DFT results

We ran GGA-PBEsol on Mn in fcc Cu (at the Σ5 (001) twist GB) (GB solute coverage = 1.56 atoms nm⁻²) (remark: the same calculation in r2SCAN missed its lab check) and found that its segregation energy from its most stable site in bulk Cu (negative if bound) (most stable site) is -0.14 eV.